* BaSr2S3 (P-3m1): DFT-r2SCAN compression modulus 49 GPa
* BaMg2P2 (I4/mmm): DFT-r2SCAN compression modulus 49 GPa
* PdGeS4 (C2/m): rVV10 compression modulus 48 GPa
* Ba3SrBi2O (Immm): HSE12+SOC compression modulus 37 GPa
* CdGa2GeO6 (P-3m1): SevenNet-l3i5+D3(BJ) (machine-learned potential) compression modulus 82 GPa
* AgInSn (P2/m): PET-MAD-S 1.6 (machine-learned potential) compression modulus 56 GPa
* Mo2Pt3Ni (P-6m2): PET-OMat-S (machine-learned potential) compression modulus 227 GPa
* YAl3Hf2N4 (Cm): rVV10 compression modulus 120 GPa